Calculated properties

r²SCAN + SOC run on K2CaSnBr6 [R3] finished: spin splitting of the valence band = 0.00 meV, valence-band spin-splitting constant = 0.07 eV Å, energy separation of the spin-split conduction bands = 32 meV, CB spin-splitting coefficient α = 0.25 eV Å
r²SCAN shifted to the HSE06 gap run on NaCoS2 [P-3m1] finished: ordinary-ray index of refraction at a wavelength of 589 nm = 3.48, refractive index at 589 nm for light polarized along c = 2.79